1. amorphous InGaZnO4 (cooled at 270 K/ps), O atom (bonded to 2 In, 1 Ga and 1 Zn at 1.84 to 2.32 Å), defect-free, quenched sample 2: r2SCAN with semicore states (remark: such values missed their lab check; a learned potential made the glass; the sign means little, as η is near 1) C_Q(¹⁷O) 3.55 MHz
2. benzaldehyde adsorbed on amorphous Si2N2O with 1.7 NH2, 3.4 OH and 3.4 NH per nm², coverage 0.85 per nm², intact: r2SCAN+rVV10 (remark: one small patch, and a learned potential made the glass; the surface is metastable, as it has a lower form) deformation energy of the substrate 0.07 eV, adsorbate preparation energy 0.02 eV, E_int between the deformed adsorbate and surface -0.99 eV, nonlocal dispersion contribution to the adsorption energy -0.39 eV
3. Si(110) with a single hydrogen atom chemisorbed on each first-layer silicon atom, etch step (*Si)SiCl3 → *SiCl + SiCl2(g) (SiCl2 leaving; once the site has reacted with 2 HCl), 1.25 nm² cell: r2SCAN+rVV10 (remark: may include the relief of strain in an etched pit) zero-point correction to the reaction energy (to the separated products) -0.04 eV
4. decomposition of surface-bound CHCHO to surface-bound CHCO and hydrogen adatom on W(110): optB88-vdW//rev-vdW-DF2 (remark: the same calculation in rev-vdW-DF2 missed its lab check) activation energy from the adsorbed reactant 0.61 eV
5. NiAl (Pm3̄m), O interstitial (Oᵢ): DFT-r2SCAN ΔV_rel, 216-site supercell 12.1 Å³, separation between the defect atom and its nearest Al neighbour 1.77 Å
6. amorphous Si₃N₄ with 4.3 NH₂ and 4.3 NH per 100 Å² of surface, reaction Mo(CO)6 → Mo(CO)5* + CO at a full inhibitor layer of butanoic acid (bound by nPrCOOH + NH2* → C4H7O2* + NH3; 4.3 per nm²), less one molecule per cell,, 1.16 nm² cell: r2SCAN+rVV10 (remark: an unconfirmed saddle; one patch of a glass that a learned potential made; the slab has a lower form) qB(reacting N, TS) from Bader charge analysis -1.91 e, qB(reacting Mo, TS) from Bader charge analysis 1.44 e, qB(reacting C, TS) from Bader charge analysis 1.13 e
7. the reaction C2H4* → CH2CH* + H* on Si-terminated TiSi(210) (axes b < c < a): RPBE//rev-vdW-DF2 (remark: not checked against measurements) ΔE_rxn (species adsorbed separately) -0.02 eV
8. SiH₂F₂* → SiH₂F* + F* on the Si-terminated tetragonal WSi₂(112) surface: r2SCAN+rVV10//rev-vdW-DF2 (remark: the same calculation in rev-vdW-DF2 missed its lab check) activation energy from the adsorbed reactant 0.57 eV, apparent activation energy relative to the gas-phase reactant 0.30 eV
9. the gas-phase reaction Ir(MeCp)(chd) + H2 → IrH(chd) + MeCpH, chd: 1,3-cyclohexadiene: transition-state theory on ωB97M-V//PBE0-D3(BJ) (remark: not checked against measurements; the saddle lies below the separated products; oxidative addition wasn't searched) decadic logarithm of the rate per molecule (s⁻¹) at T = 200 °C with 100 Pa of the co-reactant -17.0, decadic logarithm of the rate per molecule (s⁻¹) at T = 300 °C with 100 Pa of the co-reactant -12.2, decadic logarithm of the rate per molecule (s⁻¹) at T = 400 °C with 100 Pa of the co-reactant -8.8
10. COH(ads) → OH(ads) + C(ads) on Si-terminated TaSi₂(101̄2): harmonic transition-state theory on optB88-vdW//rev-vdW-DF2 (remark: the same calculation in rev-vdW-DF2 missed its lab check on barriers; the surface itself rearranges) 300 °C reverse rate constant per site at unit coverages, log10(k/s⁻¹) -1.6
11. Langmuir–Hinshelwood reaction between Al(N(CH₃)₂)2* and TiCl₄* giving Al(N(CH₃)₂)2Cl* and TiCl₃* on an Al-terminated γ-TiAl(110) slab: rev-vdW-DF2 (remark: this method puts whole depositions too far uphill) ΔE_rxn (species adsorbed separately) 0.15 eV
12. freestanding ZrO₂ membrane with (110) faces and 8 cation layers, derived from the polar oIII polymorph (Pca2_1), polar axis c, with 4 H2O taken up on each face per 37 Å² cell: r2SCAN+rVV10 (remark: not checked against measurements) average bond distance in metal layer 1 counting inward from the surface (mean of top and bottom) 2.144 Å, average bond distance in metal layer 2 counting inward from the surface (mean of top and bottom) 2.136 Å, average bond distance in metal layer 3 counting inward from the surface (mean of top and bottom) 2.147 Å, average bond distance in metal layer 4 counting inward from the surface (mean of top and bottom) 2.145 Å